Within PBE0-D3(BJ) on r2SCAN+rVV10 geometries, the reaction Si-OH + HF → Si-F + H2O of one molecule with one Si-OH bond in amorphous SiO2 with one OH group to six Si (modelled as Si36O75H6) (at one 1.61 Å bond picked as typical, with the attacked Si bonded to 4 O, and the leaving O to 1 H and 1 Si at an angle of 127° to the bond) (remark: not checked against measurements; the glass is a bond-switching model) is found to have an energy of the molecule beside the bond before it reacts (relative to the free gas and the empty glass) of -0.45 eV.